{"formula": "N2O(ads) → NO(ads) + N(ads) on Rh(111) with 1.3 nm⁻² of preadsorbed hexafluoroacetylacetonate", "case": "1.57 nm² cell, hfac: hexafluoroacetylacetonate", "xc": "RPBE//rev-vdW-DF2", "reverse activation barrier from the separately adsorbed products [eV]": 2.14, "energy of the transition state relative to the gas-phase reactant [eV]": 0.79}